r2SCAN predicts that L12-ordered Fe₃Pt (+2.4% equibiaxial strain in (110), other strain components zero) has a mean distance to the closest neighbouring atom of 2.648 Å, a distance from platinum to the closest atom in its first coordination shell of 2.648 Å and a longest Pt–neighbour distance in the first coordination sphere of 2.711 Å. r2SCAN gives HgZn3SeTe3 in R3m (on the lattice of HgZn3STe3) a mean distance to the closest neighbouring atom of 2.580 Å and a mean distance d_avg of the 4 nearest atoms from the Se site of 2.525 Å. r2SCAN gives CsLiCdSe₂ in I-4m2, No. 119 (keeping the CsLiCdS₂ lattice) a mean distance to the closest neighbouring atom of 2.829 Å and a mean distance d_avg of the 4 nearest atoms from the Se site of 2.627 Å. r2SCAN gives Mg₂Pb₃S₅ in R-3m, No. 166 (+2% axial strain along [1-100] at fixed cross-section) a mean distance to the closest neighbouring atom of 2.819 Å, a distance from sulfur to the closest atom in its first coordination shell of 2.685 Å and a longest S–neighbour distance in the first coordination sphere of 2.990 Å.